Calculated properties

## Sr9Cu2Zn4O14 (C2/m)
DFT (r2SCAN) results
Sr RMS displacement per axis at 0 K: 0.040 Å
Cu RMS displacement per axis at 0 K: 0.045 Å
Zn RMS displacement per axis at 0 K: 0.041 Å
O RMS displacement per axis at 0 K: 0.060 Å

## scheelite-type BiAsO$_{4}$
DFT (r2SCAN) results
Bi RMS displacement per axis at 0 K: 0.034 Å
As RMS displacement per axis at 0 K: 0.034 Å
O RMS displacement per axis at 0 K: 0.059 Å

## Rb$_{2}$CuTaS$_{4}$ (Fddd)
r²SCAN+rVV10 results
Rb RMS displacement per axis at 0 K: 0.056 Å
Cu RMS displacement per axis at 0 K: 0.053 Å
Ta RMS displacement per axis at 0 K: 0.035 Å
S RMS displacement per axis at 0 K: 0.059 Å

## BaLa$_{2}$MnSe$_{5}$ (I4/mcm)
r²SCAN+rVV10 results
Ba RMS displacement per axis at 0 K: 0.045 Å
La RMS displacement per axis at 0 K: 0.038 Å
Mn RMS displacement per axis at 0 K: 0.047 Å
Se RMS displacement per axis at 0 K: 0.047 Å

## SrFeF$_{4}$ (I4/mcm)
r²SCAN+U results
Sr RMS displacement per axis at 0 K: 0.041 Å
Fe RMS displacement per axis at 0 K: 0.051 Å
F RMS displacement per axis at 0 K: 0.069 Å

## MnV$_{2}$O$_{6}$ (C2/c)
r²SCAN+U results
Mn RMS displacement per axis at 0 K: 0.046 Å
V RMS displacement per axis at 0 K: 0.043 Å
O RMS displacement per axis at 0 K: 0.066 Å

## Zr3Al (Pm-3m)
DFT (r2SCAN) results
Zr RMS displacement per axis at 0 K: 0.038 Å
Al RMS displacement per axis at 0 K: 0.052 Å

## PtInF$_{6}$ (P$\bar{1}$)
DFT (r2SCAN) results
Pt RMS displacement per axis at 0 K: 0.032 Å
In RMS displacement per axis at 0 K: 0.037 Å
F RMS displacement per axis at 0 K: 0.067 Å

## CaBiRuO6 (P-31c)
DFT (r2SCAN) results
Ca RMS displacement per axis at 0 K: 0.049 Å
Bi RMS displacement per axis at 0 K: 0.030 Å
Ru RMS displacement per axis at 0 K: 0.033 Å
O RMS displacement per axis at 0 K: 0.057 Å

## Ba$_{2}$AgBi (Fm$\bar{3}$m)
r²SCAN+rVV10 results
Ba RMS displacement per axis at 0 K: 0.045 Å
Ag RMS displacement per axis at 0 K: 0.059 Å
Bi RMS displacement per axis at 0 K: 0.039 Å

## InRhF$_{6}$ (R$\bar{3}$)
DFT (r2SCAN) results
In RMS displacement per axis at 0 K: 0.035 Å
Rh RMS displacement per axis at 0 K: 0.033 Å
F RMS displacement per axis at 0 K: 0.063 Å

## Er3Au3Sb4 (I-43d)
DFT (r2SCAN) results
Er RMS displacement per axis at 0 K: 0.037 Å
Au RMS displacement per axis at 0 K: 0.035 Å
Sb RMS displacement per axis at 0 K: 0.036 Å